Simulation summary

InNi2Pr (space group #51)
functional: r2SCAN
n(In 5p) per atom summed over filled states: 2.2
occupied In 5p band centre relative to EF: -2.45 eV

Ga3Ge (space group P63/mmc)
functional: r2SCAN
n(Ge 4p) per atom summed over filled states: 2.4
occupied Ge 4p band centre relative to EF: -3.74 eV

Am5CeN6 (space group #12)
functional: r2SCAN
n(Ce 5d) per atom summed over filled states: 1.6
occupied Ce 5d band centre relative to EF: -2.77 eV
n(Ce 4f) per atom summed over filled states: 0.9
occupied Ce 4f band centre relative to EF: -1.42 eV
n(Am 6d) per atom summed over filled states: 1.4
occupied Am 6d band centre relative to EF: -2.63 eV

Hf6Rb2O13 (space group #12)
functional: r2SCAN
n(Rb 4p) per atom summed over filled states: 6.0
DOS-weighted average of E − E_VBM over occupied Rb 4p states: -8.54 eV
n(Hf 5d) per atom summed over filled states: 1.7
DOS-weighted average of E − E_VBM over occupied Hf 5d states: -2.75 eV
n(O 2p) per atom summed over filled states: 5.0
DOS-weighted average of E − E_VBM over occupied O 2p states: -1.85 eV